Simulation summary

According to r2SCAN meta-GGA, an In atom (neighbours O at 2.10, 2.10, 2.11, 2.19 and 2.20 Å; nearest metal In at 3.15 Å; 2.34 Å from the defect) at an O vacancy (charge +1; the missing O was bonded to 1 In, 2 Ga and 1 Zn; nearest metals Ga at 1.9 Å, Ga at 2.1 Å, In at 2.3 Å, Zn at 2.5 Å and Ga at 2.9 Å) in a-InGaZnO4 at a low density of 4.75 g/cm³ (remark: a learned potential made the glass; this form is never the stable one in HSE06) has an integrated s spin density within the atom's PAW sphere of 0.006 electrons, an on-site p spin magnetisation within the PAW radius of 0.002 electrons and a net spin of d character in the atom's projector augmented-wave sphere of 0.002 electrons.
According to ωB97X-D3(BJ), gaseous BBr2I (name: dibromoiodoborane) has a charge on the B atom from Hirshfeld population analysis (HPA) of 0.06 e, a q_Hirshfeld per Br atom of -0.03 e and a charge on the I atom from Hirshfeld population analysis (HPA) of -0.01 e.
According to ωB97M-V//ωB97X-D3(BJ), the gas-phase dissociation MoCpMe(CO)⁺ → MoMe(CO)⁺ + Cp (remark: not checked against measurements) has a D(0 K) of 4.47 eV.
At the HSE06 hybrid DFT level, the Zn(Si)-F(i) complex in silicon-I (charge 0, spin 1/2, about Cs symmetry, nucleus: Si with 4 Si at 2.35 to 2.36 Å, 3.68 Å from the atom with the most spin) (remark: the isotropic part lacks core polarization) shows a weakest principal silicon-29 hyperfine coupling of -16.9 MHz, a middle principal silicon-29 HFC value by magnitude of -17.8 MHz and a ²⁹Si principal hyperfine coupling constant of largest magnitude of -35.9 MHz.
At the BEEF-vdW on rescaled rev-vdW-DF2 geometries level, O in place of one Ta atom 3.3 Å below the Si-terminated TaSi2(10-12) surface (O relaxes off the site) (remark: the same calculation in rev-vdW-DF2 missed its lab check on pure metals) shows an incorporation energy of O in place of Ta (vs. gaseous H2O less H2 for O, crystalline Ta for the removed atom) of 3.72 eV and an energy of the impurity at this site relative to the same kind of site 4.2 Å deep (negative means more stable here) of -0.51 eV.
At the RPBE//rev-vdW-DF2 level, the reaction 12 Al(CH3)2Cl(g) + ScBr3(g) → Al3Sc(s) + 6 Al(CH3)Cl2(g) + 3 AlBr(g) + 18 CH3(g) (remark: this method missed its lab check, putting depositions too far uphill) shows a ΔE_elec of reaction of 34.79 eV, a Gibbs free energy of reaction at 200 °C and 1 bar partial pressure of each gas of 24.62 eV, a Gibbs free energy of reaction at 300 °C and 1 bar partial pressure of each gas of 22.85 eV and a Gibbs free energy of reaction at 400 °C and 1 bar partial pressure of each gas of 21.09 eV.
According to r2SCAN meta-GGA, an O atom (bonded to 1 In, 1 Ga and 2 Zn at 1.79 to 2.26 Å) in amorphous multicomponent oxide with In, Ga and Zn cations in a mole ratio of 3:2:1 (quenched, defect-free, sample ID 1) (remark: such values missed their lab check; a learned potential made the glass; the sign means little, as η is near 1) has a ¹⁷O QCC (C_Q) of -2.50 MHz and an electric-field-gradient (EFG) asymmetry η of 0.98.
According to HSE06-D3(BJ)//r2SCAN+rVV10, the reaction [C2H5O]* + MoO2Cl2 → Cl* + [C2H5O]MoO2Cl at a full inhibitor layer of ethanol (bound by EtOH + OH* → C2H5O* + H2O; 4.1 per nm²) on amorphous TiO2 with 4.1 OH per nm² (1.46 nm² cell) (remark: not checked against measurements; in the adsorbed product the ligand only bridges to the surface; one patch of a glass that a learned potential made) has an adsorbed-product state energy with respect to the isolated reactants of -0.90 eV.
At the scalar-relativistic CCSD(T) level, an isolated pair of neutral Ge and Xe atoms (lowest electronic state found, classical scattering by the repulsive part of the potential, by centre-of-mass energy) (remark: not checked against measurements) shows a MTCS at 100 eV of 5.09 Å² and a MTCS at 300 eV of 3.10 Å².
According to PBEsol on r2SCAN geometries, the antiphase domain boundary on (110) in ruthenium aluminide (RuAl) in Pm-3m (nominal translation 1/2[1-11], laterally offset from the ideal structure, under equibiaxial in-plane compressive strain of 2%) (remark: the same calculation in r2SCAN missed its lab check) has a fault energy per unit area of 542 mJ/m².
According to ωB97M-V//ωB97X-D3(BJ), gaseous Ge(CH2SiMe3)Cl3 (name: trichloro(trimethylsilylmethyl)germane) has a Cl 3p character of the excess-electron orbital in the relaxed anion of 41 %, a Ge 4s character of the excess-electron orbital in the relaxed anion of 26 %, a Ge 4p character of the excess-electron orbital in the relaxed anion of 22 %, a C 2p character of the excess-electron orbital in the relaxed anion of 5 % and an rms radius of the added electron's orbital at the anion equilibrium geometry of 2.2 Å.
At the HSE06 (partly with r2SCAN force constants) + T-matrix and Boltzmann transport level, the As vacancy in cubic boron arsenide (net charge +1 per defect, number density 1 x 10^20/cm^3, scattering by free charge carriers excluded) (remark: the same calculation in r2SCAN missed its lab check on dopants that give free carriers; from a small supercell, whose images affect the defect strongly; a lower structure may have been missed; this charge state may not be the stable one) shows a lattice thermal conductivity suppression (1 − κL/κL,0) at 300 K of 94 % and a 300 K thermal resistivity rise due to defects of 9.5 m K/kW.
At the HISS level, interstitial H in amorphous In-Ga-O with an In/Ga atomic ratio of 1/5 (sample-averaged, EF = CBM, ½H2 reference) (remark: a learned potential made the glass; not checked against measurements) shows an E_f at the most stable site (q = +1) of -0.27 eV and an energy of formation at the most favourable site (charge -1, only the hydride included at -1) of 0.02 eV.
According to HSE06-D3(BJ)//r2SCAN+rVV10, the reaction Zr* + 4 F* + 4 NH3(g) → Zr vacancy + Zr(NH2)4(g) + 4 HF(g) at a top Zr atom (originally bonded to 6 F) on β-ZrF4(100) (1.54 nm² cell) (remark: r2SCAN+rVV10 missed its lab check on which materials etch) has an energy change of the overall reaction per etched atom of 8.07 eV.
According to PBEsol (partly with r2SCAN force constants) + T-matrix and Boltzmann transport, a Na(i) center in zinc-blende boron nitride (net charge +1 per defect, number density 1 x 10^20/cm^3, scattering by free charge carriers excluded) (remark: the same calculation in r2SCAN missed its lab check on dopants that give free carriers; the defect's scattering is probably a little low) has a κ_lat at 300 K with defect-induced IFC changes alone (defect mass set to zero) of 364 W/mK.
According to a collision-limit estimate on ωB97M(2)//PBE0-D3(BJ), the gas-phase reaction GeMe3Br → GeMe3 + Br (remark: not checked against measurements) has an upper-limit estimate of log10(k∞ / s⁻¹) at T = 200 °C of -25.1, an upper-limit estimate of log10(k∞ / s⁻¹) at T = 300 °C of -17.8 and an upper-limit estimate of log10(k∞ / s⁻¹) at T = 400 °C of -12.7.
According to r2SCAN-D4//ωB97X-D3(BJ), the electron-attachment-induced cleavage of vapor-phase SiCl3(OSiH3) into neutral SiCl2(OSiH3) and the atomic chlorine anion (remark: not checked against measurements) has a reaction threshold energy from thermochemistry at 0 K of 1.11 eV.
According to ωB97X-D3(BJ), gaseous Mo(CO)2(CNMe)⁺ (doublet, cation of: dicarbonyl(methyl isocyanide)molybdenum) (remark: a ground state's spin is unsure) has a shortest center-to-ligand Mo-C distance of 1.949 Å, a maximum centre-to-ligand Mo–C distance of 2.051 Å, a smallest angle between two Mo–C bonds at the same Mo atom of 80 degrees and a largest angle subtended at Mo by two C atoms of 89 degrees.
According to r2SCAN + harmonic transition-state theory, near-interface oxygen vacancy in a-HfO2/a-InGa3Zn2O8 (6.3 Å into the amorphous InGa3Zn2O8 from interface 2, total charge +1, reaction: H in the O vacancy → the vacancy + H on a nearby anion) (remark: one path at one site in one model; only H's modes are counted; no tunnelling; not checked against measurements) has a forward H/D kinetic isotope effect at 125 °C of 1.9, a forward H/D kinetic isotope effect at 400 °C of 1.6, a kinetic isotope effect on the reverse rate constant, kH/kD, at 125 °C of 4.6 and a kinetic isotope effect on the reverse rate constant, kH/kD, at 400 °C of 2.5.
According to PBEsol on r2SCAN geometries, glide on (001) with slip vector 1/2[110] in lead sulfide (PbS) in Fm-3m (slip between atomic layers separated by 2.99 Å) (remark: not checked against measurements) has an unstable stacking-fault energy, relaxed only along the normal of 308 mJ/m².
According to RPBE//rev-vdW-DF2, SiH2Br_ads on molybdenum (321) (remark: the same calculation in rev-vdW-DF2 missed its lab check) has a ΔEf (vs. SiH4(g), HBr(g), H2(g)) of -2.38 eV.
At the PBEsol on HSE06 geometries level, Mn on In's site in bixbyite In2O3 in Ia-3 (charge +1, spin 3/2, on the In site with 6 O at a mean 2.18 Å, about S6 symmetry, nucleus: In with 6 O at 2.11 to 2.22 Å, 3.82 Å from the atom with the most spin, mean of 6 alike) shows an e²Qq/h of ¹¹⁵In of -132 MHz and a spin-up minus spin-down electron count in the atom's Voronoi cell of 0.002 electrons.
According to r2SCAN meta-GGA, the Rh2Si-terminated MnP-type RhSi(101) / 7 atomic planes of Ta-terminated rock-salt TaN(111) / Rh2Si-terminated MnP-type RhSi(101) junction (listed from the bottom up, matched at 4:12:4 surface cells, strained by up to 3.1%, each crystal's close-packed rows turned from the last one's by 11° then 11°, the two leads aligned) (remark: an idealized interface; a layer is distorted or partly rebuilt) has a vertical distance between the facing atomic planes of TaN and the RhSi below it of 1.97 Å, a closest Si-N approach between the lower RhSi and the TaN of 3.57 Å, a closest Si-Ta approach between the lower RhSi and the TaN of 2.62 Å, a closest Rh-N approach between the lower RhSi and the TaN of 3.33 Å and a closest Rh-Ta approach between the lower RhSi and the TaN of 2.58 Å.
According to LAK on r2SCAN geometries, SnO2 (P42/mnm) with Mo on 4.17% of the Sn sites (1.1×10²¹ cm⁻³) (periodic array of neutral dopants, at the undoped r2SCAN lattice, no spin-orbit coupling) (remark: not checked against measurements) has a Mo share of the CB edge of 0.8 % and a spin splitting at the bottom of the conduction band (E_minority − E_majority) of 0.011 eV.